Simulation summary

crystal	symmetry	functional	density of states within about 0.2 eV of the Fermi energy [states/eV per atom]
CoPtPb$_{8}$	C222	r2SCAN meta-GGA	0.582